Computed values

When SrCaSi2F12 [R-3m] (gap: G0W0, wavelength: 157, thickness: 500) is calculated with an independent-particle absorption spectrum (r2SCAN, shifted to G0W0's gap), the calculated height of the onset of absorption above the band gap is 0.71 eV, the refractive index at 157 nm is 1.45 and the birefringence at 157 nm is 0.021.
We ran r2SCAN+U on FeO [P2_1/c] (remark: not an altermagnet) and found that its spin polarisation of a current along its best direction is 0.00 %, its largest altermagnetic splitting is 0.00 eV and its mean altermagnetic splitting is 0.000 eV.
We ran r2SCAN+rVV10 on Wadsley–Roth Nb9VO25 and found that its magnetic moment is 0.0 μB per atom.
When DyV8O12 [Imm2] is calculated with r2SCAN+U (remark: 4f moments left out), the largest atomic moment is 1.84 μB, the magnetisation is 0.00 T and the lead of parallel spins over the best other order is -58 meV per magnetic atom.
When NbGa3B2 [P-1] is calculated with r2SCAN, the volume is 14 Å³ per atom.
When Rh2S3 [R-3] is calculated with HSE06, the calculated band gap is 0.7 eV. In experiments on Rh2S3 (orthorhombic, Pbcn), the band gap is 0.8 eV (thermal gap).
When Zr12Nb3Ni15In10Bi5 [C2] is calculated with revTPSS, the formation energy is -0.4 eV per atom.
We ran r2SCAN+rVV10 on LaNbS4 [P-1] and found that its size of the spin polarisation at Fermi level is 0.00 %.